DFT results

At the r²SCAN level, H bound to the N vacancy in tantalum mononitride (P-62m, no. 189) (hydrogen with 5 Ta and 2 N in its coordination shell) shows a shortest H-Ta distance of 1.94 Å, a shortest H-N distance of 2.49 Å and a distance of H from the nearest ideal N site (a vacated one) of 0.36 Å. According to r²SCAN, H trapped at a vacancy of Al in Ta2AlC (P63/mmc) (H next to 3 Ta) has a shortest H-Ta distance of 2.01 Å and a distance of H from the nearest ideal Al site (a vacated one) of 1.30 Å. At the r²SCAN level, H bound to the Ta vacancy in tantalum hemicarbide (P-3m1, no. 164) (H in 3-fold Ta coordination) shows a shortest H-Ta distance of 2.02 Å and a distance of H from the nearest ideal Ta site (a vacated one) of 1.52 Å.